crystal & symmetry & case & method & remark & result \\
\hline
elemental silicon(010) & P2$_{1}$/m, #11 & 5.8 Å slab, dangling bonds saturated with H & DFT-HSE06 & - & conduction band minimum below the vacuum level 2.67 eV \\
K$_{2}$H$_{2}$Co$_{3}$V$_{2}$O$_{10}$ & C2/m, #12 & point defect N$_{O}$ (site 4 of 4), 1 of 20 replaced & DFT-HSE06 & doubtful: the cell isn't fully relaxed & density of states within about 0.4 eV of the Fermi energy 0.000 states/eV per atom; net magnetic moment of the simulation cell (spin only) 17 μB; max. atomic spin moment m$_{s}$ 2.696 μB \\
In6N3PAs2 & Cm & O substituting for N (site 2 of 3), 1 in 9 & DFT-PBEsol & doubtful & substitution energy E$_{sub}$ -2.44 eV \\
BaCuZn2 & R-3m & neutral C interstitial, 32-atom cell, from the pure elements & MACE-MPA-0 (machine-learned potential) & - & formation enthalpy 2.01 eV \\
SrLa$_{2}$Ag(110) & P4mm, #99 & slab thickness = 5.3 Å & DFT-r2SCAN & - & E$_{surf}$ 0.59 J/m2 \\
MnNi$_{6}$Ga & P4/mmm, #123 & point defect Mo$_{Mn}$, 1 of 4 replaced & DFT-PBEsol & - & unit-cell edge length a 3.532 Å; lattice constant c 7.018 Å; mean distance between the dopant and its 12 nearest neighbours 2.490 Å; atomic volume change ΔΩ/Ω$_{0}$ 0.823 % \\
monoclinic lanthanum orthotantalate & - & point defect Sc$_{Ta}$, 1 of 4 replaced & DFT-r2SCAN & - & unit-cell edge length a 7.609 Å; lattice constant b 5.615 Å; lattice constant c 7.907 Å; mean distance between the dopant and its 6 nearest neighbours 2.103 Å; atomic volume change ΔΩ/Ω$_{0}$ 1.436 % \\
MgAg$_{2}$SnTe$_{4}$ & I-42m, #121 & - & DFT-HSE06 & - & unit-cell edge length a 6.425 Å; lattice constant c 13.07 Å; theoretical density 5.350 g/cm³; avg. NN distance r$_{NN}$ 2.788 Å; average bond length from Te to its 4 closest atoms 2.798 Å \\
Ti$_{3}$W$_{3}$Al$_{2}$C$_{4}$ & P3m1, #156 & neutral point defect V$_{C}$ (site 4 of 4), periodic cell with 48 atoms & DFT-PBEsol & - & density of states within about 0.4 eV of the Fermi energy 0.491 states/eV per atom \\
Ru$_{5}$Co$_{3}$(11-20) & P3m1, #156 & slab thickness = 5.3 Å & DFT-PBEsol & - & calculated band gap E$_{g}$ 0.00 eV \\
HfTiCu(110) & P4/mmm, #123 & slab thickness = 8.6 Å & HISS & - & calculated band gap E$_{g}$ 0.00 eV \\
TaPdZn$_{2}$(110) & P4/mmm, #123 & slab thickness = 4.1 Å & DFT-PBEsol & - & E$_{surf}$ 1.78 J/m2 \\